Calculated properties

Within DFT (r2SCAN), trigonal Ta2CdC (P-3m1, trigonal) is found to have a bulk modulus B of 173 GPa.
tetragonal Cs2S (I4/mcm, tetragonal) was studied in r2SCAN+rVV10, where its bulk modulus B equals 14 GPa. In the lab, Cs2S (Pnma) shows a bulk modulus of 6.7 GPa.
orthorhombic Rb2CuVTe2Se2 (Fdd2, orthorhombic) was studied in r2SCAN+rVV10, where its bulk modulus B equals 19 GPa.
triclinic NaNi17CuIn36Sn5 (P1, triclinic) was studied in DFT (PBEsol), where its bulk modulus B equals 88 GPa.
Within DFT (r2SCAN), Na4Mg4CoBi3 (C2/m) is found to have a bulk modulus B of 24 GPa.
CsSc4B4O2N (R3m) was studied in DFT (r2SCAN), where its bulk modulus B equals 151 GPa.
RbLa4As2Te3 (R-3m) was studied in DFT (r2SCAN), where its bulk modulus B equals 45 GPa.
Within DFT (r2SCAN), rhombohedral Sc7B2N5H2 (R3m, rhombohedral) is found to have a bulk modulus B of 185 GPa.
Within r2SCAN+rVV10, trigonal BiGa2O3F3 (P31m, trigonal) is found to have a bulk modulus B of 80 GPa.
Ti4Ta2Sn3C4 (P-6m2) was studied in DFT (LDA), where its bulk modulus B equals 172 GPa.
Within DFT (r2SCAN), rhombohedral La2Ir3Ga (R-3m, rhombohedral) is found to have a bulk modulus B of 152 GPa.
Within r2SCAN+rVV10, Cu3Mg3HgSbO8 (R-3m) is found to have a bulk modulus B of 131 GPa.
Within DFT (r2SCAN), tetragonal Sr4PdO5 (I4/m, tetragonal) is found to have a bulk modulus B of 102 GPa.
HfTa2O7 (Pnma) was studied in DFT (r2SCAN), where its bulk modulus B equals 162 GPa.
monoclinic TbEr3Br6 (P2/m, monoclinic) was studied in r2SCAN+rVV10, where its bulk modulus B equals 28 GPa.
hexagonal Zr3Ru4Al12 (P63/mmc, hexagonal) was studied in DFT (r2SCAN), where its bulk modulus B equals 150 GPa.
Within DFT (r2SCAN), Y7Ga16Bi (P6/mmm) is found to have a bulk modulus B of 78 GPa.
Within DFT (r2SCAN), rhombohedral TiWN2 (R3m, rhombohedral) is found to have a bulk modulus B of 334 GPa.
Within DFT (r2SCAN), rhombohedral SrZr3C2N2 (R-3m, rhombohedral) is found to have a bulk modulus B of 192 GPa.
Within DFT (r2SCAN), rhombohedral Nb12WC13 (R-3, rhombohedral) is found to have a bulk modulus B of 316 GPa.
Within DFT (r2SCAN), Mg5Zn4O9 (P-3m1) is found to have a bulk modulus B of 178 GPa.
cubic KAc3GeTe3 (I4132, cubic) was studied in r2SCAN+rVV10, where its bulk modulus B equals 40 GPa.
orthorhombic Zr3Sb (Cmcm, orthorhombic) was studied in DFT (r2SCAN), where its bulk modulus B equals 102 GPa.
YAl3N4 (Pmc21) was studied in DFT (r2SCAN), where its bulk modulus B equals 179 GPa.
Within DFT (r2SCAN), tetragonal Y3NiBi3 (I-4m2, tetragonal) is found to have a bulk modulus B of 66 GPa.
tetragonal Zr5Ag2Sb (I4/mcm, tetragonal) was studied in r2SCAN+rVV10, where its bulk modulus B equals 112 GPa.
MgTiN2 (R-3m) was studied in r2SCAN+rVV10, where its bulk modulus B equals 221 GPa.
Within DFT (r2SCAN), rhombohedral BiMg2TaO6 (R3, rhombohedral) is found to have a bulk modulus B of 139 GPa.
triclinic Ba3MgAs2F2 (P-1, triclinic) was studied in DFT (r2SCAN), where its bulk modulus B equals 38 GPa.
Within DFT (PBEsol), cubic W3NiGa2C (Fd-3m, cubic) is found to have a bulk modulus B of 275 GPa.
Mo2Sb2O11 (P-1) was studied in DFT (r2SCAN), where its bulk modulus B equals 82 GPa.
Within r2SCAN+rVV10, orthorhombic Ca2AuN (Cmcm, orthorhombic) is found to have a bulk modulus B of 68 GPa.